{"formula": "amorphous InGaZnO4 (cooled at 3 K/ps)", "case": "O atom (bonded to 2 In and 2 Zn; 3.25 Å from the defect) at an O vacancy holding one H (charge -1; as H on metal; the missing O was bonded to 2 In, 1 Ga and 1 Zn; nearest metals Zn at 1.7 Å, Ga at 1.7 Å, In at 2.0 Å, In at 2.3 Å and Zn at 3.2 Å)", "xc": "r2SCAN", "remark": "not checked against measurements; a learned potential made the glass; it may ionize in a larger cell; metals trap two of the electrons, and in HSE06 such forms are almost never as stable as charge +1; without the cell's charged background, about 0.2 eV higher per unit of positive charge; with the core hole its sign may differ", "initial-state O 1s binding energy relative to the average for oxygen in the defect-free film [eV]": 0.10, "initial-state ΔBE(O 1s) vs. the same atom without the defect [eV]": -0.23}